Calculated properties

[PBEsol ΔSCF on r2SCAN+rVV10 geometries] α-cristobalite SiO2(101) with 4.9 Q³ silanols/nm², N atom (in C9H17N2Zr; bonded to 2 C and Zr; accepting an H bond from O; one of 2 alike) of the adsorbed product of the step O-H* + ZrCp(NMe2)3 → O-Zr(C5H5)(NMe2)2* + HNMe2, adsorbate coverage of 0.61 per nm² (remark: not checked against measurements; the product may have lower forms): core-level N 1s binding-energy shift (relative to N bonded to 2 C and Zr in gaseous ZrCp(NMe2)3) = 0.52 eV
[HSE06 ΔSCF on r2SCAN+rVV10 geometries] InGaZnO4 (amorphous, 6.9 surface OH per nm²), surface Ga atom (bonded to 4 O, and to N of the adsorbate; 1.1 Å below the adsorbate-free surface's top heavy atom) beside the adsorbed product of the step O-In(NMe2)2* + H2O → O-In(NMe2)(OH)* + HNMe2 (earlier: In(NMe2)3 monomer binds at O-H and loses NMe2 as HNMe2), adsorbate coverage of 0.86 per nm² (remark: its lab check passed, but had no case like this; one small patch, and a learned potential made the glass; the surface is metastable, as it has a lower form; its calibration, in a metal, may not carry over; the product may have lower forms): core-level Ga 2p3/2 binding energy (from the vacuum level of the adsorbate-free surface, calibrated to one measured line) = 1122.00 eV
[r2SCAN+rVV10] unsupported (110) nanosheet comprising 8 cationic layers of orthorhombic Pca21-Hf0.5Zr0.5O2, polar axis along c, alternating Hf and Zr planes, 1 HF adsorbed per 37 Å² surface cell on each side (remark: not checked against measurements): spacing between cation layers 1 and 2 (counted from the surface, mean of both faces) = 1.457 Å, spacing between cation layers 2 and 3 (counted from the surface, mean of both faces) = 2.127 Å, spacing between cation layers 3 and 4 (counted from the surface, mean of both faces) = 1.547 Å, spacing between cation layers 4 and 5 (counted from the surface, mean of both faces) = 2.079 Å
[harmonic transition-state theory on r2SCAN+rVV10//rev-vdW-DF2] the reaction NHNH* → 2 NH* on Ru(0001) (remark: the same calculation in rev-vdW-DF2 missed its lab check on barriers): log10 of the forward rate constant in s⁻¹ (200 °C) = 5.9, log10 of the forward rate constant in s⁻¹ (300 °C) = 7.2, log10 of the forward rate constant in s⁻¹ (400 °C) = 8.1, log10 of the backward rate constant in s⁻¹ (300 °C, per site at unit coverages) = -14.3, log10 of the reaction probability per collision from the gas (300 °C) = 0.0
[r2SCAN+rVV10] clean Mo(110), C atom (in C6H13S; bonded to 2 H and 2 C; one of 4 alike) of reacted HexSH (split into C6H13S (on Mo) and H (on Mo)), adsorbate coverage of 0.89 per nm² (remark: other products may be lower): shortest bond length C-H = 1.10 Å, longest bond length C-H = 1.11 Å, bond length C-C = 1.52 Å, height above the adsorbate-free surface's top heavy atom = 3.5 Å
[r²SCAN] diffusion of the pair of substitutional Al and a vacancy on Ti sites along the Σ3 (112)[1-10] symmetric tilt grain boundary in rock-salt TiN (remark: not checked against measurements): migration barrier (along [1-10]) = 2.46 eV, migration barrier (along [11-1]) = 4.31 eV, migration barrier in the easiest direction minus the bulk's = -1.36 eV, migration barrier in the easiest direction minus the bulk's, plus the segregation energy = -1.92 eV
[HSE06-D3(BJ)//r2SCAN+rVV10] amorphous HfO2 with 6.7 OH per nm², reaction O-[C4H12NSi]* + Hf(NEtMe)4 → O-Hf(NEtMe)3* + [C4H12NSi]NEtMe (Hf(NEtMe)4 = tetrakis(ethylmethylamido)hafnium) at a full inhibitor layer of bis(dimethylamino)dimethylsilane (bound by SiMe2(NMe2)2 + H* → SiC4H12N* + C2H7N; 1.7 per nm²), 1.19 nm² cell (remark: not checked against measurements; one patch of a glass that a learned potential made; other bonds change too): reaction energy (from the separated reactants to the adsorbed products) = 0.12 eV, reaction energy (from the separated reactants to the separated products) = -0.67 eV
[detailed balance with unit sticking on r2SCAN+rVV10//rev-vdW-DF2] cyclo[CH2CH2CH2CHCH] adsorbate on the Si-terminated (110) surface of Mo5Si3 (remark: the same calculation in rev-vdW-DF2 missed its lab check on binding energies): log10 of the desorption rate constant in s⁻¹ (200 °C) = 0.8, log10 of the desorption rate constant in s⁻¹ (300 °C) = 3.8, log10 of the desorption rate constant in s⁻¹ (400 °C) = 5.9
[r2SCAN+rVV10] adsorbed SiF4 on the distorted bare c-TaN(100) surface, associative (non-dissociative) adsorption at 0.65 nm⁻² (remark: partly dissociated, with a bond stretched by over 18%; the thin slab distorts; the surface is metastable, as it has a lower form): shortest bond from adsorbate Si to surface Ta = 2.69 Å, shortest bond from adsorbate F to surface Ta = 2.10 Å, shortest bond from adsorbate Si to surface N = 2.20 Å, largest change in Si-F bond length on adsorption = 0.288 Å
[r2SCAN on HSE06 geometries] alpha-Al2O3, Mg atom occupying an Al lattice site (MgAl), charge 0, spin 1/2, about C1 symmetry, nucleus: Al with 6 O at 1.83 to 2.05 Å, 2.05 Å from the atom with the most spin: quadrupole coupling eQVzz/h of ²⁷Al = 2.89 MHz, net spin on the atom (in its Voronoi cell) = -0.005 electrons
[r²SCAN] a-In-Zn-O (cation ratio In:Zn = 2:1), Zn atom (bonded to 4 O; to 5 O without the defect; 3.89 Å from the defect) at an O vacancy holding one H (charge +1; as H on metal; the missing O was bonded to 3 In; nearest metals In at 1.8 Å, In at 2.1 Å, In at 3.5 Å, In at 3.6 Å and In at 3.6 Å) (remark: such values missed their lab check; a learned potential made the glass; includes a lasting rearrangement of the glass): quadrupole coupling C_Q of ⁶⁷Zn = 13.0 MHz, field-gradient asymmetry η = 0.35
[ωB97M-V/SMD//B3LYP-D4 with no outer waters] aqueous conversion of [Pb(C2H2N3)(H2O)3]⁺ (distorted seesaw, singlet, ligand bound by 1 ring N) to [Pb(C2H2N3)(H2O)4]⁺ (square pyramidal, singlet, ligand bound by 1 ring N), balanced by liquid water; ligand, in any protonation state: 1,2,4-triazole (remark: not checked against measurements): standard Gibbs energy change at 25 °C = 4.7 kJ/mol
[HSE06 on r2SCAN geometries] amorphous InGaZnO_x (In/Ga/Zn molar ratio 2/1/2), Zn atom (neighbours O at 1.91, 1.94 and 1.96 Å; nearest metal Zn at 2.82 Å; 1.89 Å from the defect) at an O vacancy (charge +1; the missing O was bonded to 2 In and 2 Zn; nearest metals Zn at 1.8 Å, Zn at 1.9 Å, In at 2.2 Å, In at 2.6 Å and Ga at 3.3 Å) (remark: not checked against measurements; a learned potential made the glass; it may ionize in a larger cell; the isotropic part lacks core polarization; this form is never the stable one in HSE06): isotropic ⁶⁷Zn hyperfine coupling = 163 MHz, principal ⁶⁷Zn hyperfine value (smallest in size) = 153 MHz, principal ⁶⁷Zn hyperfine value (middle in size) = 157 MHz, principal ⁶⁷Zn hyperfine value (largest in size) = 178 MHz
[r²SCAN] amorphous InGaZnO_x (In/Ga/Zn molar ratio 4/1/1), In atom (bonded to 5 O; 3.65 Å from the defect) at interstitial H (charge +1; as a hydroxyl; nearest metals In at 2.7 Å, In at 2.7 Å, In at 2.8 Å, In at 3.0 Å and In at 3.1 Å) (remark: such values missed their lab check, which had only other elements; a learned potential made the glass; the structure isn't a minimum in HSE06; includes a lasting rearrangement of the glass): quadrupole coupling C_Q of ¹¹⁵In = 211 MHz, field-gradient asymmetry η = 0.44
[HSE06] HfO2 on (001) Si with a nitrided SiO2 IL, Si atom (bonded to 3 Si at 2.26 to 2.29 Å; 0.0 Å from the defect's centre; 1.1 Å into the Si from the Si/SiO2 interface at the channel's upper face) at a Si dangling bond (backed by three Si) (charge 0; spin moment 1 μB; 1.1 Å into the Si from the Si/SiO2 interface at the channel's upper face) in a stack (remark: one small model of the interface): intrinsic-atomic-orbital (IAO) charge of Si (ground state) = -0.07 e
[r2SCAN + Boltzmann transport with a constant mean free path] maldonite (Au2Bi), r2SCAN-optimized geometry (remark: not checked against measurements): transverse orbital magnetoresistance Δρ/ρ (averaged over three axes, with field times mean free path at 100 T nm) = 2.5 %, transverse orbital magnetoresistance Δρ/ρ (averaged over three axes, with field times mean free path at 1000 T nm) = 69 %, longitudinal orbital magnetoresistance Δρ/ρ (averaged over three axes, with field times mean free path at 100 T nm) = 1.1 %, longitudinal orbital magnetoresistance Δρ/ρ (averaged over three axes, with field times mean free path at 1000 T nm) = 9.8 %